First-principles data

* bare WC(0001), ending in W, ordered monolayer of the carboxylic acid C11H5F17O2 (R-COOH → RCOO* + ½ H2, R = 1H,1H,2H,2H-perfluorodecyl), 2.73 molecules per nm², 1 per cell: BEEF-vdW on rev-vdW-DF2 geometries (remark: not checked against measurements) bare-surface work function Φ0 5.09 eV